{"formula": "uncovered (111) face of copper", "case": "surface Cu atom (bonded to H and 9 Cu; level with the adsorbate-free surface's top heavy atom; one of 6 alike) beside reacted SnH4 (split into H2Sn (on Cu) and 2 × H (on Cu)), adsorption density 1.14 nm⁻²", "xc": "r2SCAN+rVV10", "remark": "other products may be lower", "r(Cu-H) [Å]": 1.73, "smallest bond length d(Cu–Cu) [Å]": 2.51, "max. Cu-Cu bond distance [Å]": 2.55}